DFT results

- β-Li3TaO4 (C2/c), -2% uniaxial strain along [100]: HSE longest distance from Li to its first shell of neighbours 2.244 Å, mean transverse strain 0.691 %
- LiCrS₂ (C2/m, no. 12), 3 GPa: GGA-PBEsol longest distance from Li to its first shell of neighbours 2.524 Å, change in volume -3.981 %
- LiScTaCoCu2Al3 (Pm), +1.6% biaxial strain in the (001) plane: r²SCAN longest distance from Li to its first shell of neighbours 3.039 Å, strain normal to the (001) plane -1.621 %
- Li9BiSb2 (Immm), +0.75% biaxial strain in the (001) plane: HSE longest distance from Li to its first shell of neighbours 3.386 Å, strain normal to the (001) plane -0.118 %
- Li2NiBr5 (Cm), +1.6% biaxial strain in the (010) plane: GGA-PBEsol longest distance from Li to its first shell of neighbours 2.661 Å, strain normal to the (010) plane -2.161 %
- LiCoN (Pmn21), +4.5% biaxial strain in the (010) plane: r²SCAN longest distance from Li to its first shell of neighbours 2.039 Å, strain normal to the (010) plane -3.557 %
- SrCa₅Pt₃Li₃ (Cm, no. 8), 2 GPa: r²SCAN longest distance from Li to its first shell of neighbours 2.450 Å, change in volume -7.267 %